Simulation summary

We ran PBEsol on HSE06 geometries on Ru on Hf's site in monoclinic HfO2 in P21/c (charge -1, spin 1/2, about C1 symmetry) and found that its combined contribution of all hafnium atoms to the net spin magnetisation is 0.01 electrons, its combined contribution of all oxygen atoms to the net spin magnetisation is 0.18 electrons and its combined contribution of all ruthenium atoms to the net spin magnetisation is 0.80 electrons. When tin replacing aluminum in sapphire (Al2O3) (charge +1) is calculated with HSE06 (partly with r2SCAN force constants) + T-matrix (remark: not checked against measurements; the defect's scattering is probably a little low; a weak resonance can come from the cell's size), the phonon-scattering resonance frequency f_res is 4.7 THz.